DFT results

Q: What does DFT (r2SCAN) give for MgAl₄S₇ (magnesium aluminum sulfide) (Pmn2₁)?
A: The n-type DOS effective mass is 0.40 m₀, the N_C (300 K) is 6.4e+18 cm⁻³, the gap to the next-higher conduction band is 0.33 eV, the effective mass of holes is 2.2 m₀, the hole density-of-states effective mass is 6.3 m₀ and the effective density of states in the valence band at room temperature is 4e+20 cm⁻³.

Q: What does r²SCAN+U+rVV10 give for CsMn₂PuBr₈ (cesium manganese plutonium bromide) (R3̄)?
A: The n-type DOS effective mass is 23 m₀, the N_C (300 K) is 2.8e+21 cm⁻³, the gap to the next-higher conduction band in the same spin channel is 0.01 eV, the hole density-of-states effective mass is 20 m₀, the effective density of states in the valence band at room temperature is 2.3e+21 cm⁻³ and the valence-band separation E_v1 − E_v2 within the VBM spin channel is 0.20 eV.

Q: What does r²SCAN+U give for LiCuCoF6 (P42nm)?
A: The n-type DOS effective mass is 18 m₀, the N_C (300 K) is 1.9e+21 cm⁻³, the gap to the next-higher conduction band in the same spin channel is 0.00 eV, the hole density-of-states effective mass is 46 m₀, the effective density of states in the valence band at room temperature is 7.7e+21 cm⁻³ and the valence-band separation E_v1 − E_v2 within the VBM spin channel is 0.00 eV.

Task: estimate the DFT (r2SCAN) result for CaSn₂O₅ (calcium tin oxide) (P1̄).
Answer: n-type DOS effective mass 0.34 m₀, N_C (300 K) 4.9e+18 cm⁻³, gap to the next-higher conduction band 2.64 eV, effective mass of holes 4.3 m₀, hole density-of-states effective mass 7.6 m₀ and effective density of states in the valence band at room temperature 5.2e+20 cm⁻³

Task: estimate the r²SCAN+rVV10 result for C₁₂H₉N₃O₂S (P1̄).
Answer: n-type DOS effective mass 7.3 m₀, N_C (300 K) 5e+20 cm⁻³, gap to the next-higher conduction band 0.44 eV, effective mass of holes 3.0 m₀, hole density-of-states effective mass 3.4 m₀ and effective density of states in the valence band at room temperature 1.6e+20 cm⁻³

Q: What does DFT (r2SCAN) give for LuSc₃B₄O₁₂ (P1̄)?
A: The n-type DOS effective mass is 1.9 m₀, the N_C (300 K) is 6.8e+19 cm⁻³, the gap to the next-higher conduction band is 0.07 eV, the effective mass of holes is 2.3 m₀, the hole density-of-states effective mass is 4.2 m₀ and the effective density of states in the valence band at room temperature is 2.2e+20 cm⁻³.

Q: What does r²SCAN+rVV10 give for RbMg4As2P (P4/mmm)?
A: The n-type DOS effective mass is 0.47 m₀, the N_C (300 K) is 8.1e+18 cm⁻³, the gap to the next-higher conduction band is 0.53 eV, the effective mass of holes is 0.86 m₀, the hole density-of-states effective mass is 2.1 m₀ and the effective density of states in the valence band at room temperature is 7.9e+19 cm⁻³.

Q: What does r²SCAN+rVV10 give for Cs₂SbHCl₆ (Cm)?
A: The n-type DOS effective mass is 2.7 m₀, the N_C (300 K) is 1.1e+20 cm⁻³, the gap to the next-higher conduction band is 0.36 eV, the effective mass of holes is 1.6 m₀, the hole density-of-states effective mass is 3.1 m₀ and the effective density of states in the valence band at room temperature is 1.3e+20 cm⁻³.

Task: estimate the DFT (r2SCAN) result for Li₃PdSc₃O₈ (lithium palladium scandium oxide) (R3̄m).
Answer: n-type DOS effective mass 2.0 m₀, N_C (300 K) 7.1e+19 cm⁻³, gap to the next-higher conduction band 0.84 eV, effective mass of holes 3.2 m₀, hole density-of-states effective mass 12 m₀ and effective density of states in the valence band at room temperature 9.8e+20 cm⁻³

Task: estimate the DFT (r2SCAN) result for Sr₃ZrTi₂O₉ (strontium zirconium titanium oxide) (C2/m).
Answer: n-type DOS effective mass 1.5 m₀, N_C (300 K) 4.7e+19 cm⁻³, gap to the next-higher conduction band 0.26 eV, effective mass of holes 2.2 m₀, hole density-of-states effective mass 7.1 m₀ and effective density of states in the valence band at room temperature 4.7e+20 cm⁻³

Q: What does DFT (r2SCAN) give for WTe3O12 (P2)?
A: The n-type DOS effective mass is 0.61 m₀, the N_C (300 K) is 1.2e+19 cm⁻³, the gap to the next-higher conduction band is 0.79 eV, the effective mass of holes is 7.0 m₀, the hole density-of-states effective mass is 7.6 m₀ and the effective density of states in the valence band at room temperature is 5.2e+20 cm⁻³.

Q: What does DFT (r2SCAN) give for SrPbSiO4 (P212121)?
A: The n-type DOS effective mass is 4.8 m₀, the N_C (300 K) is 2.6e+20 cm⁻³, the gap to the next-higher conduction band is 0.00 eV, the effective mass of holes is 2.7 m₀, the hole density-of-states effective mass is 6.0 m₀ and the effective density of states in the valence band at room temperature is 3.7e+20 cm⁻³.